Simulation summary

## Ca4N2S (space group Pnma)
DFT-r2SCAN results
shear modulus: 46 GPa
Young's modulus: 114 GPa

## Li₂₄Nb₇TcO₃₂ (space group Cm)
DFT-r2SCAN results
shear modulus: 64 GPa
Young's modulus: 160 GPa

## Cu₂CdSiSe₃S (space group Cm), neutral copper vacancy defect (Vac_Cu), Cu-rich
DFT-r2SCAN results
formation energy: 0.26 eV

## Ca₂Al₃Si (space group R3̄m)
DFT-r2SCAN results
density: 2.60 g/cm³
energy above competing phases: 35 meV/atom
states at Fermi level: 0.38 per eV per atom

## Sc₃As₂Se(105) surface (space group Immm)
DFT-r2SCAN results
surface energy: 0.85 J/m2

## Mn₃CoSi (space group P2₁3)
DFT-r2SCAN results
remark: the magnetic order is undecided
net magnetic moment: 0.69 μB/atom

## rock-salt barium oxide(111) surface, on: cation
DFT-r2SCAN results
remark: with the NH3 split
adsorption energy of NH3 on a metal or metalloid ion: -1.41 eV

## AgGaTeSe(110) surface (space group Cc)
r2SCAN+rVV10 results
surface energy: 0.45 J/m2

## Ba₄PdO₆ (space group R3̄c)
DFT-HSE06 results
calculated least direct gap: 2.90 eV

## NbNiOs (space group P6₃/mmc)
r2SCAN+rVV10 results
volume: 13.8 Å³/atom

## Pr₃Pt₈Pb (space group R3m)
DFT-r2SCAN results
remark: 4f moments left out
net magnetic moment: 0.00 μB/atom

## Ag₂MgGeTe₄(121) surface (space group I4̄)
r2SCAN+rVV10 results
surface energy: 0.47 J/m2